Calculated properties

(-111) face of monoclinic-phase HfO2 hydroxylated to 2.3 terminal and 2.3 bridging OH nm⁻² with 2.3 coadsorbed H2O nm⁻², Cl atom (bonded to Hf; accepting 2 H bonds from O) of intact adsorbed HfCl4, surface coverage 0.76 nm⁻²
functional: r²SCAN ΔSCF on r²SCAN+rVV10 geometries
remark: not checked against measurements; a bond of the surface opens
EB(Cl 2p3/2) − EB(Cl 2p3/2, Cl bonded to Hf in HfCl4 gas): -2.53 eV
Cl 2p3/2 CLS in the initial-state approximation, relative to Cl bonded to Hf in isolated HfCl4 molecules: -1.31 eV
final-state contribution to the Cl 2p3/2 core-level shift relative to Cl bonded to Hf in gas-phase HfCl4: -1.22 eV

hydroxyl-covered α-Al2O3(1-102) bearing 4.1 bridging and 4.1 terminal OH per nm², Cl atom (in ClH2Si; bonded to Si) of reacted SiH2Cl2 (split into ClH2Si (on O) and Cl (on Al)), surface coverage 0.82 nm⁻²
functional: HSE06 ΔSCF on r²SCAN+rVV10 geometries
remark: not checked against measurements; other products may be lower
EB(Cl 2p3/2) − EB(Cl 2p3/2, Cl bonded to Si in SiH2Cl2 gas): -0.47 eV

Ir(111)-(2×2)-O (θ = 1/4, fcc sites), Cl atom (bonded to 2 Ir of the surface) of reacted SiMe2Cl2 (split into C2H6ClSi (on Ir and O) and Cl (on Ir)), surface coverage 0.98 nm⁻²
functional: RPBE ΔSCF on r²SCAN+rVV10 geometries
remark: not checked against measurements; other products may be lower
core-level Cl 2p3/2 binding-energy shift (relative to Cl bonded to Si in gaseous SiMe2Cl2, after adding the adsorbate-free surface's work function): -2.03 eV

bare Cu(110), Cl atom (in ClH2Si; bonded to Si) of the adsorbed product of the step SiH2Cl2 → SiH2Cl* + Cl*, coverage 0.93 per nm²
functional: PBEsol ΔSCF on r²SCAN+rVV10 geometries
remark: not checked against measurements; the product may have lower forms
ΔBE(Cl 2p3/2) vs. Cl bonded to Si in SiH2Cl2(g) (adsorbate-free surface work function Φ added): -2.95 eV

amorphous InGaZnO4 bearing 6.9 OH groups per square nanometer, Cl atom (in Cl2HHfO; bonded to Hf; accepting an H bond from O; one of 2 alike) of the adsorbed product of the step O-HfCl3* + H2O → O-HfCl2(OH)* + HCl (earlier: HfCl4 binds at O-H and loses Cl as HCl), surface coverage 0.86 nm⁻²
functional: r²SCAN ΔSCF on r²SCAN+rVV10 geometries
remark: not checked against measurements; one small patch, and a learned potential made the glass; the surface is metastable, as it has a lower form; the product may have lower forms
EB(Cl 2p3/2) − EB(Cl 2p3/2, Cl bonded to Hf in HfCl4 gas): -3.56 eV
Cl 2p3/2 CLS in the initial-state approximation, relative to Cl bonded to Hf in isolated HfCl4 molecules: -2.49 eV
final-state contribution to the Cl 2p3/2 core-level shift relative to Cl bonded to Hf in gas-phase HfCl4: -1.07 eV

clean Ta(110), Cl atom (in Cl3Ta; bonded to Ta, and to 3 Ta of the surface; one of 2 alike) of reacted TaCl5 (split into Cl3Ta (on Ta) and 2 × Cl (on Ta)), surface coverage 0.81 nm⁻²
functional: PBEsol ΔSCF on r²SCAN+rVV10 geometries
remark: not checked against measurements; other products may be lower
ΔEB(Cl 2p3/2) + Φ(adsorbate-free surface), relative to the average over 5 Cl bonded to Ta in gaseous TaCl5: -0.85 eV

amorphous SiO2 with 4.1 OH per nm², Cl atom (in ClOV; bonded to V) of the adsorbed product of the step O-H* + O-VOCl2* → (O)2VOCl* + HCl (earlier: VOCl3 binds at O-H and loses Cl as HCl), coverage 0.69 per nm²
functional: r²SCAN ΔSCF on r²SCAN+rVV10 geometries
remark: not checked against measurements; one small patch, and a learned potential made the glass; the surface is metastable, as it has a lower form; the product may have lower forms
EB(Cl 2p3/2) − EB(Cl 2p3/2, Cl bonded to V in VOCl3 gas): -0.71 eV
Cl 2p3/2 CLS in the initial-state approximation, relative to Cl bonded to V in isolated VOCl3 molecules: -0.11 eV
final-state contribution to the Cl 2p3/2 core-level shift relative to Cl bonded to V in gas-phase VOCl3: -0.60 eV

Mo(110)-(2×1) with 0.5 ML of O in threefold hollow sites, Cl atom (in Cl4W; bonded to W; one of 2 alike) of reacted WCl5 (split into Cl4W (on Mo and O) and Cl (on Mo)), surface coverage 0.89 nm⁻²
functional: RPBE ΔSCF on r²SCAN+rVV10 geometries
remark: not checked against measurements; other products may be lower
ΔBE(Cl 2p3/2) vs. Cl bonded to H in HCl(g) (adsorbate-free surface work function Φ added): -4.33 eV